Compound	System	Theory	Remark	Initial-state ΔBE(In 1s) vs. the In mean in the defect-free film [eV]	Initial-state ΔBE(In 1s) vs. the same atom without the defect [eV]
amorphous InGaZnO4	In atom (with a share of the trapped electrons; neighbours O at 2.10, 2.14, 2.17 and 2.38 Å; nearest metal In at 2.80 Å; 2.7 Å from the defect) at interstitial H (charge -1; as a hydroxyl; nearest metals Zn at 2.2 Å, Ga at 2.4 Å, Ga at 2.6 Å, In at 2.7 Å and Ga at 3.1 Å)	r2SCAN	not checked against measurements; a learned potential made the glass; the structure isn't a minimum in HSE06; metals trap two of the electrons, and in HSE06 such forms are almost never as stable as charge +1; includes a lasting rearrangement of the glass; without the cell's charged background, about 0.2 eV higher per unit of positive charge; with the core hole its sign may differ	0.13	0.28